DFT results

arsenic in place of silicon close to where SiO2 meets the polar surfaces of the 4H polytype of SiC (2.5 Å into the amorphous SiO2 from interface 2, the C face, (000-1), of 4H-SiC against SiO2, at a site bonded to 1 C + 3 O) was studied in hybrid DFT (HSE06) (remark: one site in one model; its depth differs with its charge; this method missed its lab check; includes rebonding), where its vertical level above valence band of 4H-SiC (charge 0 to +1) equals 0.01 eV, its relaxation energy after the vertical transition (charge 0 to +1) equals 1.77 eV and its mass-weighted displacement ΔQ between the charge states (+1/0) equals 12.9 amu^½ Å.